DFT results

crystal & case & theory & remark & ¹¹⁵In NQCC (C_Q) [MHz] \\
\hline
amorphous oxide of In and Ga in the atomic ratio 3:1 & In atom (bonded to 5 O at 2.05 to 2.21 Å), quenched, defect-free, sample ID 5 & HSE06 on r²SCAN geometries & such values missed their lab check, which had only other elements; a learned potential made the glass & 120 \\
amorphous mixed oxide of indium, gallium and zinc in the atomic proportions 3:2:1 & In atom (bonded to 6 O; 3.78 Å from the defect) at interstitial H (charge -1; as H on metal; nearest metals In at 1.8 Å, In at 2.2 Å, Ga at 3.0 Å, Zn at 3.6 Å and In at 3.7 Å) & LAK on r²SCAN geometries & such values missed their lab check, which had only other elements; a learned potential made the glass; usually not the lowest form at this charge; includes a lasting rearrangement of the glass & -322 \\